First-principles data

* LaPbBi2 (space group P4/mmm): r2SCAN+rVV10 formation enthalpy -0.6 eV atom⁻¹